Calculated properties

PBEsol+D3 predicts that SnAg2CaTe4 [I-42m] (remark: doubtful) has a hole mass (harmonic mean over directions) of 0.254 m_e.
PBEsol+SOC gives MnPd [P4/mmm] (remark: not the ground state) a magnetic moment of 2.2 μB/atom.
hybrid DFT (HSE06) gives AlNi2Hf2As [I-42d] (uniaxially strained by +2% along [001], zero transverse strain) a theoretical band gap of 0.7 eV.
MACE-MPA-0 (machine-learned potential) gives Ni3PtCa2 [R-3m] a formation energy of -0.4 eV/atom.